{"formula": "Al4Ga2InP8Sc", "sg": "Pm, #6", "xc": "PBE0", "remark": "doubtful: it includes the strain energy of another functional's geometry", "mixing energy relative to InGaAl2P4 and ScGaAl2P4 in the Pm structure [meV/atom]": -0.273}
{"formula": "Fe2CoNi3", "sg": "C2", "case": "(100) surface, 4.1 Å film", "xc": "DFT-PBE", "γ_surf [J/m²]": 1.99}